First-principles data

free-standing brookite TiO₂ nanosheet with (100) faces and 6 cation layers, planes indexed using lattice constants 9.2, 5.4, 5.1 Å, after adsorption of 3 HF on each face of the 28 Å² cell | r2SCAN+rVV10 (remark: not checked against measurements; some molecules are loosely bound and turn easily; sensitive to the arrangement of H; the k-mesh can miss a band edge) | ionisation energy (mean of both faces): 8.07 eV | electron affinity (mean of both faces): 5.14 eV | computed band gap (counting any surface states): 2.9 eV
substrate-free HfO₂ film 5 cation layers thick, cut parallel to the (-111) plane of the monoclinic P21/c crystal, under +3% biaxial strain, clean surfaces | r2SCAN+rVV10 (remark: not checked against measurements; the k-mesh can miss a band edge) | ionisation energy (mean of both faces): 6.72 eV | electron affinity (mean of both faces): 2.42 eV | computed band gap (counting any surface states): 4.3 eV